Computed values

1. a-SiO2 with a surface OH coverage of 4.1 per nm², reaction OH* + BuPO3H2 → O2P(OH)Bu* + H2O (BuPO3H2 = butylphosphonic acid), 1.45 nm² supercell, gas pressure 10 Pa: transition-state theory on r²SCAN+rVV10 (remark: this method missed its lab check on sticking probabilities; one patch of a glass that a learned potential made; the slab has a lower form) log10 of the net rate per site in s⁻¹ at 150 °C, ignoring competing reactions 0.5, log10 of the net rate per site in s⁻¹ at 250 °C, ignoring competing reactions 1.2, log10 of the net rate per site in s⁻¹ at 350 °C, ignoring competing reactions 0.3, log10 of the net rate per site in s⁻¹ at 450 °C, ignoring competing reactions -0.4
2. gas-phase dissociative ionization e⁻ + RuCp(SiH3)(CO)2 → RuCp(CO)2⁺ + SiH3 + 2 e⁻: B2GP-PLYP-D3(BJ)//ωB97X-D3(BJ) (remark: not checked against measurements) minimum energy thermochemically required for the reaction at 0 K 10.24 eV
3. added hydrogen atom in amorphous Ta2N, in one cell, at the highest saddle of the easiest endless path, with nearby atoms Ta 2.04, Ta 2.05, N 2.09, N 2.14, Ta 2.22, Ta 2.27, Ta 2.46 Å away: DFT-r2SCAN (remark: a learned potential made the glass) q_Bader(H) -0.51 e, partial atomic volume Ω_H (rough estimate) 1.7 Å³, largest shift in a host atom's position (one nitrogen atom) 0.16 Å
4. TiN (space group Fm-3m), under a constant hydrostatic tension of 2 GPa, in tension along [111], other stresses relaxed, stress and strain counted from the hydrostatic state: DFT-r2SCAN (remark: past the first instability in r2SCAN) volume change at 30% tensile strain 21.1 %, volume change at 32.5% tensile strain 23.3 %, volume change at 35% tensile strain 25.6 %, volume change at 37.5% tensile strain 27.9 %, volume change at 40% tensile strain 30.2 %, volume change at 42.5% tensile strain 32.3 %
5. gas-phase dissociative ionization e⁻ + AlMe3(NH3) → AlMe2(NH3)⁺ + CH3 + 2 e⁻: CCSD(T)//ωB97X-D3(BJ) (remark: not checked against measurements) minimum energy thermochemically required for the reaction at 0 K 8.59 eV
6. Si (space group Fd-3m), recoiling Si atom, bonded to 4 Si, 144-atom cell at 0 K, kicked about 3° off [111], 3° from pointing at a bonded neighbour, on a line that passes 0.1 Å from the Si atom 2.4 Å ahead, one trajectory after a recoil of 13.1 eV: r²SCAN molecular dynamics distance between the recoiling atom and its original site 3.58 fs into the recoil 0.34 Å, distance between the recoiling atom and its original site 4.82 fs into the recoil 0.45 Å, distance between the recoiling atom and its original site 7.51 fs into the recoil 0.66 Å, distance between the recoiling atom and its original site 11.07 fs into the recoil 0.86 Å, distance between the recoiling atom and its original site 16.54 fs into the recoil 0.93 Å, distance between the recoiling atom and its original site 25.19 fs into the recoil 0.81 Å
7. otherwise hydrogen-terminated Ge(110) surface, band of the bend of GeH bonded to three Ge (2 modes per cell) at the reacting site before the step PH3(g) → PH2* + H* (at two bonded surface atoms (bare Ge and bare Ge)), slab model with a cell area of 1.4 nm²: DFT-PBEsol intensity-weighted band center in the harmonic approximation 545 cm⁻¹
8. gaseous InMe(OH2)⁻, doublet, in loosely held pieces, anion of: aqua(methyl)indium: ωB97X-D3(BJ) energy of zero-point vibrations 1.536 eV, lowest harmonic vibrational wavenumber 25 cm⁻¹, highest ν_harm 3810 cm⁻¹
9. In-Ga-Zn oxide (amorphous, 1:3:6 metal atomic ratio), O atom (neighbours Ga at 1.84 Å (which has 4 O), Ga at 1.88 Å (4 O), Zn at 1.98 Å (4 O); 3.63 Å from the defect) at an O vacancy (charge 0; the missing O was bonded to 2 Ga and 1 Zn; nearest metals Ga at 1.3 Å, Ga at 1.3 Å, Zn at 3.0 Å, Zn at 3.0 Å and Zn at 3.5 Å): r²SCAN with a full core hole (remark: such values missed their lab check; a learned potential made the glass; includes a lasting rearrangement of the glass) chemical shift of the O K absorption edge onset vs. the same atom with the defect absent -0.50 eV, change in oxygen K-edge X-ray absorption centroid energy from that of the same atom without the defect 0.02 eV
10. a shorted capacitor of polar (Pca21) Hf0.5Zr0.5O2 (111) between Ru(0001) electrodes, 6 cation planes thick, ordered alloy, hcp Ru strained to fit the film, abrupt single-domain model, polarization counted from cubic fluorite, with 1/2 O added for each outermost cation at its top interface, polarized toward the top interface, at the interface that the polarization points away from: r²SCAN+rVV10 (remark: not checked against measurements) vertical distance between the outermost film cations and the electrode's surface plane 2.90 Å, buckling of the first electrode layer 0.16 Å, Q_Bader/A of the electrode's nearer half 1.46 e/nm², average Bader charge per O atom in the film's outermost O layer -1.24 e, maximum height of the film's O atoms above its outermost cation plane 1.00 Å
11. In-Ga-Zn oxide (amorphous, 4:2:3 metal atomic ratio), In atom (bonded to 5 O; 3.90 Å from the defect) at interstitial H (charge -1; as H on metal; nearest metals In at 1.7 Å, In at 2.4 Å, In at 3.1 Å, Zn at 3.3 Å and Zn at 3.6 Å): LAK on r²SCAN geometries (remark: such values missed their lab check, which had only other elements; a learned potential made the glass; usually not the lowest form at this charge) ¹¹⁵In quadrupolar coupling constant C_Q -214 MHz
12. solid Tl(Me)3, molecular crystal, space group P-1: rev-vdW-DF2 average Tl–C bond length 2.255 Å, closest approach of carbon and hydrogen atoms in different molecules 2.63 Å, shortest nonbonded H...H distance between molecules 2.26 Å, shortest nonbonded C...C distance between molecules 3.62 Å, closest approach of thallium and carbon atoms in different molecules 3.16 Å
13. Σ75 (7-51)[11-2] symmetric tilt grain boundary in CsCl-type IrAl: DFT-PBEsol (remark: not checked against measurements) work of separation, W_sep 3.16 J/m^2
14. magnesium oxide (MgO), B at the Mg position, 1×10²⁰ cm⁻³ neutral defects, each with 1 unpaired electron and boron relaxed off-center: HSE06 (partly with r²SCAN force constants) + T-matrix and Boltzmann transport (remark: the same calculation in r2SCAN missed its lab check; leaves out scattering by the defect's spin or reorientation) mean phonon-defect scattering rate τ⁻¹ at 2 THz from the mass perturbation V_M alone 0.027 ns⁻¹, mean phonon-defect scattering rate τ⁻¹ at 3 THz from the mass perturbation V_M alone 0.14 ns⁻¹, mean phonon-defect scattering rate τ⁻¹ at 4 THz from the mass perturbation V_M alone 0.43 ns⁻¹, mean phonon-defect scattering rate τ⁻¹ at 6 THz from the mass perturbation V_M alone 2.2 ns⁻¹, mean phonon-defect scattering rate τ⁻¹ at 8 THz from the mass perturbation V_M alone 9.2 ns⁻¹, mean phonon-defect scattering rate τ⁻¹ at 12 THz from the mass perturbation V_M alone 15 ns⁻¹
15. the aqueous cleavage of the Si-N bond of Si(NHSiH3)F2-NHSiH3 (a cluster model of silicon nitride) by OH⁻, 3 further explicit waters, etchant at 1 mol/L, associative path: ωB97M-V/SMD//B3LYP-D4 (remark: this method missed its lab check; in ωB97M-V/SMD it lies below a neighboring minimum, so is no barrier from that side) free energy of the third transition state (Si-N bond breaking with hydrogen transfer) with respect to the isolated reactants at 25 °C -0.9 kJ mol⁻¹
16. unsupported 6-cation-layer (100) slab cleaved from ferroelectric o-ZrO2 (Pca21), polar axis: c, adsorbed H2O: 3 per face, cell area: 26 Å²: r²SCAN+rVV10 (remark: not checked against measurements; some molecules are loosely bound and turn easily; sensitive to the arrangement of H) magnitude of the vacuum-level step across the film 0.04 eV, ionization energy shift with respect to the bare film (referenced to the bulk band edge, average of both faces) -1.23 eV
17. the aqueous cleavage of the Si-N bond of SiH(OH)2-NHSiH3 (a cluster model of silicon nitride) by HF2⁻, 3 further explicit waters, etchant at 1 mol/L, associative path: ωB97M-V/SMD//B3LYP-D4 (remark: this method missed its lab check; ωB97M-V's Si-N barriers are far below those from measured etch rates) ΔG‡ at 25 °C (maximum rise in G from the reactants or any prior minimum) 56.3 kJ mol⁻¹, log10 of the pseudo-first-order Eyring rate constant per bond in s⁻¹ at 25 °C and 1 mol/L etchant 2.9, Eyring log(k_2/M⁻¹ s⁻¹) per bond at 25 °C and infinite dilution 2.9
18. Ba3CrN3 (space group P63/m), r2SCAN structure: HSE06 + Boltzmann transport with a constant mean free path (remark: the same calculation in r2SCAN missed its lab check; the structure isn't fully relaxed; a component's sign depends on the scattering that is assumed; so anisotropic that a polycrystal's value can lie far from the mean; numerically unsure, as it hardly conducts in one direction) ordinary Hall effect (OHE) coefficient in a weak a-axis magnetic field at 295 K (negative for electrons) -3.43 ×10⁻¹⁰ m³/C, ordinary weak-field Hall coefficient at 295 K with the field along the c axis (negative for electron-like carriers) 567 ×10⁻¹⁰ m³/C, direction-averaged ordinary low-field Hall coefficient R_H at 295 K (negative for electrons) 187 ×10⁻¹⁰ m³/C
19. reaction Si2H6* + F* → SiH3SiH2* + HF* on Mo(110) precovered with 10.7 F per nm², periodic surface cell of 1.12 square nanometres: rev-vdW-DF2 (remark: this method missed its lab check on clean surfaces' barriers; an adsorbed state may be short-lived; the layer rearranges into a higher form than its reference, and a lower one may exist; the layer has a lower arrangement that the search missed) E_a,rev (from separately adsorbed products) 1.77 eV
20. cyclo-CH2CH2CH2CH2CH2CH2_ads at the Ru(10-15) surface: r²SCAN+rVV10//rev-vdW-DF2 (remark: the same calculation in rev-vdW-DF2 missed its lab check) E_ad (negative = bound) -1.05 eV, formation energy relative to CH4(g) and H2(g) 3.29 eV
21. AlMe2Cl adsorbed on 4H-SiC(000-1), with one H on each top C atom, molecular adsorption, coverage 1.02 nm⁻²: RPA@PBEsol//r²SCAN+rVV10 (remark: not checked against measurements; counts from the monomer, though the vapour can be largely dimers) energy of adsorption, negative when adsorption is favorable -0.30 eV
22. Si(100)-(2×1):H with one H per dimer atom versus amorphous SiO2 with 4.1 OH nm⁻², initial uptake of bis(cyclopentadienyl)ruthenium with no inhibitor, at 10 Pa precursor: transition-state theory on r²SCAN+rVV10 (no better than guessing on published processes) (remark: this method missed its lab check on sticking probabilities; first steps on ideal surfaces, not a film's selectivity; one patch of a glass that a learned potential made; the slab has a lower form; this approach missed its lab check on selectivity) log10 uptake selectivity (rate on H-terminated Si over rate on SiO2) at 150 °C -1.9, log10 uptake selectivity (rate on H-terminated Si over rate on SiO2) at 250 °C -1.8, log10 uptake selectivity (rate on H-terminated Si over rate on SiO2) at 350 °C -2.0
23. bare (111)-oriented aluminum surface: PBEsol on r²SCAN+rVV10 geometries work function Φ 4.10 eV
24. the gas-phase reaction TaCl4(OMe) → TaHCl4 + HCHO: ωB97M(2)//PBE0-D3(BJ) (remark: not checked against measurements) reaction enthalpy ΔH_r at T = 298 K 242.4 kJ mol⁻¹
25. amorphous In-Ga-Zn oxide (In:Ga:Zn = 1:1:2), Ga atom (bonded to 4 O at 1.78 to 1.90 Å), defect-free, quenched sample 1: LAK on r²SCAN geometries (remark: such values missed their lab check; a learned potential made the glass) ⁷¹Ga QCC (C_Q) -22.9 MHz
26. MoNCl4* → MoCl4* + N* on the Mo/N-terminated β-Mo2N(001) surface: r²SCAN+rVV10//rev-vdW-DF2 (remark: the same calculation in rev-vdW-DF2 missed its lab check; may include the slab's own magnetism; the program warned about an electronic state; a much lower path may exist) reaction barrier measured from the adsorbed reactant 1.30 eV
27. amorphous Ga2O3, Ga atom (bonded to 5 O; 2.46 Å from the defect) at interstitial H (charge -1; as a hydroxyl; nearest metals Ga at 2.4 Å, Ga at 2.5 Å, Ga at 2.5 Å, Ga at 2.6 Å and Ga at 2.7 Å): HSE06 on r²SCAN geometries (remark: such values missed their lab check; a learned potential made the glass; metals trap two of the electrons, and in HSE06 such forms are almost never as stable as charge +1; includes a lasting rearrangement of the glass) ⁷¹Ga QCC (C_Q) -13.3 MHz
28. the gas-phase addition MoO2Br2 + HCHO → Mo(HCOO)(OH)Br2: transition-state theory with Eckart tunneling on r²SCAN-D4//ωB97X-D3(BJ) (remark: not checked against measurements; needs a change of spin, so may be far slower; may be far slower at low pressure) log10 of the high-pressure-limit rate constant (cm³ molecule⁻¹ s⁻¹) for the singlet pathway at 100 °C -38.6, log10 of the high-pressure-limit rate constant (cm³ molecule⁻¹ s⁻¹) for the singlet pathway at 200 °C -34.1, log10 of the high-pressure-limit rate constant (cm³ molecule⁻¹ s⁻¹) for the singlet pathway at 300 °C -31.0, log10 of the high-pressure-limit rate constant (cm³ molecule⁻¹ s⁻¹) for the singlet pathway at 400 °C -28.7
29. rutile GeO2 (space group P42/mnm), N at the O position, defect charge -1, concentration 1e20 cm⁻³, carrier-phonon scattering not included: HSE06 (partly with r²SCAN force constants) + T-matrix and Boltzmann transport (remark: the same calculation in r2SCAN missed its lab check on dopants that give free carriers; the defect's scattering is probably a little low) mode-averaged phonon-defect scattering rate at ν = 1.5 THz 0.028 ns⁻¹, mode-averaged phonon-defect scattering rate at ν = 2 THz 0.093 ns⁻¹, mode-averaged phonon-defect scattering rate at ν = 3 THz 0.69 ns⁻¹, mode-averaged phonon-defect scattering rate at ν = 4 THz 4.1 ns⁻¹, mode-averaged phonon-defect scattering rate at ν = 6 THz 27 ns⁻¹, mode-averaged phonon-defect scattering rate at ν = 8 THz 24 ns⁻¹
30. cubic Y2O3, missing Y atom, charge -2, spin 1/2, on the Y site with 6 O at a mean 2.28 Å, about C1 symmetry, nucleus: Y with 6 O at 2.11 to 2.41 Å, 2.41 Å from the atom with the most spin: DD-PBE0 on HSE06 geometries (remark: this charge is never the stable one; the isotropic part lacks core polarization) ⁸⁹Y Fermi contact coupling a_iso 5.14 MHz, Y-89 axial HFCC b (A∥ = a_iso + 2b) -0.68 MHz
31. gaseous Sn(tBu)(NMe2), name: (tert-butyl)(dimethylamido)tin: ωB97M-V//ωB97X-D3(BJ) weight of Sn-centered 5p orbitals in the relaxed anion's excess-electron orbital 96 %, root-mean-square (RMS) radius of the orbital occupied by the extra electron in the geometry-optimized anion 2.2 Å
32. the reaction RhO(CH2CHCHCH2)* → Rh(CH2CHCHCH2)* + O* on Rh(111): harmonic transition-state theory on optB88-vdW//rev-vdW-DF2 (remark: the same calculation in rev-vdW-DF2 missed its lab check on barriers; the saddle has no imaginary mode on a rigid slab; DFT didn't follow the whole path) log10 of the forward rate constant in s⁻¹ at 200 °C 12.6, log10 of the forward rate constant in s⁻¹ at 300 °C 12.6, log10 of the forward rate constant in s⁻¹ at 400 °C 12.6, log10 of the backward rate constant in site⁻¹ s⁻¹ at 300 °C and unit coverages 11.1